| crystal | case | theory | remark | result |
|---|---|---|---|---|
| β-Si3N4(0001) bearing 6.0 NH2 groups and 6.0 NH groups per nm² | reaction N-H* + CoCp(CO)2 → N-Co(CO)2* + CpH (first ligand exchange), surface supercell of 1.50 nm² | transition-state theory on r2SCAN+rVV10 | this method missed its lab check on barriers; the products lie above the transition state | log10 of the rate constant of crossing the barrier in s⁻¹ (from the adsorbed state, 100 °C) -14.8; log10 of the rate constant of crossing the barrier in s⁻¹ (from the adsorbed state, 200 °C) -9.0; log10 of the rate constant of crossing the barrier in s⁻¹ (from the adsorbed state, 300 °C) -5.3; log10 of the rate constant of crossing the barrier in s⁻¹ (from the adsorbed state, 400 °C) -2.6 |
| OH-terminated amorphous SiO2 (4.1 OH nm⁻²) | reaction O-H* + O-Sn(OMe)3* → (O)2Sn(OMe)2* + MeOH (later ligand exchange; following O-H* + Sn(OMe)4 → O-Sn(OMe)3* + MeOH; the grafted Sn is bonded to one O and one OH of the surface), simulation cell of area 1.45 nm² | transition-state theory on HSE06-D3(BJ)//r2SCAN+rVV10 with a ωB97M-V cluster correction | r2SCAN+rVV10 missed its lab check on barriers; one patch of a glass that a learned potential made; the products lie above the transition state | log10 of the rate constant of crossing the barrier in s⁻¹ (100 °C) 4.8; log10 of the rate constant of crossing the barrier in s⁻¹ (200 °C) 6.5; log10 of the rate constant of crossing the barrier in s⁻¹ (300 °C) 7.6; log10 of the rate constant of crossing the barrier in s⁻¹ (400 °C) 8.3 |